{"compound": "YBiRu2O7", "space_group": "No. 74", "method": "DFT (r2SCAN)", "density [g/cm³]": 7.56, "energy above competing phases [meV/atom]": 7, "cohesive energy [eV/atom]": 5.37}
{"compound": "SrTa2O6", "space_group": "Pbam", "method": "DFT (r2SCAN)", "density [g/cm³]": 7.53, "energy above competing phases [meV/atom]": 25, "cohesive energy [eV/atom]": 7.13}
{"compound": "Ir2Pd3", "space_group": "R-3m", "method": "DFT (r2SCAN)", "density [g/cm³]": 16.03, "energy above competing phases [meV/atom]": 31, "cohesive energy [eV/atom]": 5.28, "states at Fermi level [per eV per atom]": 1.26}
{"compound": "Ca6Co3RhO12", "space_group": "No. 148", "method": "r²SCAN+U", "density [g/cm³]": 4.64, "energy above competing phases [meV/atom]": 27}
{"compound": "RaCu2BiSb", "space_group": "No. 129", "method": "r²SCAN+rVV10", "density [g/cm³]": 9.06, "energy above competing phases [meV/atom]": 34, "cohesive energy [eV/atom]": 3.48, "states at Fermi level [per eV per atom]": 0.33}
{"compound": "RbZn4(BO3)3", "space_group": "No. 13", "method": "DFT (r2SCAN)", "density [g/cm³]": 4.00, "energy above competing phases [meV/atom]": 4, "cohesive energy [eV/atom]": 5.12}
{"compound": "Ba11Sr4PdO16", "space_group": "I4/mmm", "method": "r²SCAN0", "density [g/cm³]": 5.95, "energy above competing phases [meV/atom]": 121}
{"compound": "Ge4As2Te7", "space_group": "No. 166", "method": "r²SCAN+rVV10", "density [g/cm³]": 6.27, "energy above competing phases [meV/atom]": 37, "cohesive energy [eV/atom]": 3.06, "expt.": "density 6.3 g/cm³ (trigonal, X-ray density)"}
{"compound": "NiHg7As8P8", "space_group": "No. 1", "method": "r²SCAN+rVV10", "density [g/cm³]": 6.43, "energy above competing phases [meV/atom]": 160, "cohesive energy [eV/atom]": 2.52}
{"compound": "orthorhombic HoAlO3", "method": "hybrid DFT (HSE06)", "density [g/cm³]": 7.94, "energy above competing phases [meV/atom]": 4}
{"compound": "Hf15AgSi16", "space_group": "No. 8", "method": "DFT (r2SCAN)", "density [g/cm³]": 9.89, "energy above competing phases [meV/atom]": 60, "cohesive energy [eV/atom]": 6.15, "states at Fermi level [per eV per atom]": 0.25}
{"compound": "AgBiPtS2", "space_group": "No. 36", "method": "DFT (r2SCAN)", "density [g/cm³]": 8.65, "energy above competing phases [meV/atom]": 115, "cohesive energy [eV/atom]": 3.61}
{"compound": "LaMg4Al2", "space_group": "P42/mnm", "method": "DFT (r2SCAN)", "density [g/cm³]": 2.91, "energy above competing phases [meV/atom]": 66, "cohesive energy [eV/atom]": 2.73, "states at Fermi level [per eV per atom]": 0.59}
{"compound": "double perovskite Ba2NiMoO6", "space_group": "Fm-3m", "method": "DFT (r2SCAN)", "density [g/cm³]": 6.69, "energy above competing phases [meV/atom]": -24, "cohesive energy [eV/atom]": 5.66}
{"compound": "Y3C", "space_group": "No. 12", "method": "optB86b-vdW", "density [g/cm³]": 4.65, "energy above competing phases [meV/atom]": 46, "states at Fermi level [per eV per atom]": 1.44}
{"compound": "CeCo2GeC", "space_group": "No. 63", "method": "DFT (r2SCAN)", "density [g/cm³]": 8.11, "energy above competing phases [meV/atom]": 33, "cohesive energy [eV/atom]": 5.35, "states at Fermi level [per eV per atom]": 0.72}
{"compound": "Rb24Pb7RuF48", "space_group": "No. 2", "method": "DFT (r2SCAN)", "density [g/cm³]": 4.66, "energy above competing phases [meV/atom]": 36, "cohesive energy [eV/atom]": 3.77}
{"compound": "Ti5V", "space_group": "No. 38", "method": "DFT (r2SCAN)", "density [g/cm³]": 4.72, "energy above competing phases [meV/atom]": 47, "cohesive energy [eV/atom]": 4.64, "states at Fermi level [per eV per atom]": 0.95}
{"compound": "Sn3S4", "space_group": "No. 166", "method": "r²SCAN+rVV10", "density [g/cm³]": 4.89, "energy above competing phases [meV/atom]": 97, "cohesive energy [eV/atom]": 3.67, "states at Fermi level [per eV per atom]": 0.28}
{"compound": "Bi4As2Te3", "space_group": "No. 164", "method": "rev-vdW-DF2", "density [g/cm³]": 8.07}
{"compound": "ZnSb4Te7", "space_group": "P-3m1", "method": "vdW-DF3-opt2", "density [g/cm³]": 6.47, "energy above competing phases [meV/atom]": 35}
{"compound": "Hf2Sn", "space_group": "No. 62", "method": "DFT (r2SCAN)", "density [g/cm³]": 12.25, "energy above competing phases [meV/atom]": 28, "cohesive energy [eV/atom]": 5.69, "states at Fermi level [per eV per atom]": 0.65}
{"compound": "TiV2O4", "space_group": "No. 12", "method": "r²SCAN+rVV10", "density [g/cm³]": 4.98, "energy above competing phases [meV/atom]": 42, "cohesive energy [eV/atom]": 6.53}
{"compound": "BaSrInSbO6", "space_group": "No. 216", "method": "r²SCAN+rVV10", "density [g/cm³]": 6.73, "energy above competing phases [meV/atom]": 25, "cohesive energy [eV/atom]": 5.14}
{"compound": "HgCdTeSe", "space_group": "R3m", "method": "r²SCAN+rVV10", "density [g/cm³]": 6.83, "energy above competing phases [meV/atom]": 41, "cohesive energy [eV/atom]": 2.22}
{"compound": "Zr2Al3C4", "space_group": "No. 194", "method": "DFT (r2SCAN)", "density [g/cm³]": 4.80, "energy above competing phases [meV/atom]": -8, "cohesive energy [eV/atom]": 6.45, "states at Fermi level [per eV per atom]": 0.10, "expt.": "Zr2Al3C4 (P63mc): density 4.73 g/cm³ (ceramic)"}
{"compound": "Ag2TeO3", "space_group": "No. 14", "method": "DFT (r2SCAN)", "density [g/cm³]": 7.09, "energy above competing phases [meV/atom]": 32, "cohesive energy [eV/atom]": 3.39}
{"compound": "KCa7V8O16", "space_group": "C2", "method": "hybrid DFT (HSE06)", "density [g/cm³]": 4.39, "energy above competing phases [meV/atom]": 47}
{"compound": "AlSiSe3", "space_group": "No. 162", "method": "DFT (r2SCAN)", "density [g/cm³]": 4.05, "energy above competing phases [meV/atom]": 15, "cohesive energy [eV/atom]": 3.89}
{"compound": "LiReO2F4", "space_group": "No. 113", "method": "r²SCAN+rVV10", "density [g/cm³]": 5.29, "energy above competing phases [meV/atom]": -31, "cohesive energy [eV/atom]": 4.81}
{"compound": "Pb23TiSn8Te32", "space_group": "Cm", "method": "r²SCAN+rVV10", "density [g/cm³]": 7.63, "energy above competing phases [meV/atom]": 21, "cohesive energy [eV/atom]": 3.31}
{"compound": "SrPd2In5", "space_group": "No. 71", "method": "DFT (r2SCAN)", "density [g/cm³]": 7.69, "energy above competing phases [meV/atom]": 23, "cohesive energy [eV/atom]": 3.31, "states at Fermi level [per eV per atom]": 0.28}